We ran r2SCAN+rVV10 on CaY2Te4 (space group C2/m) and found that its mean atomic volume is 34.4 Å³ per atom.

When Rb3SbS3 (space group P213) is calculated with r²SCAN, the mean atomic volume is 34.6 Å³ per atom.

We ran HSE06 on Ga2Al4O9 (space group C2/m) and found that its mean atomic volume is 9.7 Å³ per atom.

When intermetallic Hg3In (space group C222) is calculated with r2SCAN+rVV10, the mean atomic volume is 24.8 Å³ per atom.